rVV10 gives CoSBr (space group Pmmn, orthorhombic) a mass per unit volume of 4.711 g/cm^3, an avg. NN distance r$_{NN}$ of 2.322 angstrom, an a of 3.442 angstrom, a unit cell dimension b of 4.471 angstrom, a unit-cell edge length c of 7.829 angstrom and an avg. NN distance at the Co site (6 neighbors) of 2.334 angstrom. In experiments on NaF (Fm-3m), the density is 2.804 g/cm³ (cubic, single crystal, 300 K) and a = 4.62 Å (cubic). GGA-PBEsol predicts that rock-salt sodium fluoride has a mass per unit volume of 2.806 g/cm^3, an avg. NN distance r$_{NN}$ of 2.316 angstrom, an a of 4.632 angstrom and an avg. NN distance at the F site (6 neighbors) of 2.316 angstrom. GGA-PBEsol gives La$_{6}$AlSb (space group P4/mmm, tetragonal) a mass per unit volume of 6.945 g/cm^3, an avg. NN distance r$_{NN}$ of 3.454 angstrom, an a of 4.893 angstrom, a unit-cell edge length c of 9.810 angstrom and an avg. NN distance at the Sb site (12 neighbors) of 3.471 angstrom. rev-vdW-DF2 gives SnCd3Se2Te2 (space group P4mm) a mass per unit volume of 6.821 g/cm^3, an avg. NN distance r$_{NN}$ of 2.882 angstrom, an a of 4.216 angstrom and an avg. NN distance at the Cd site (3 neighbors) of 2.945 angstrom.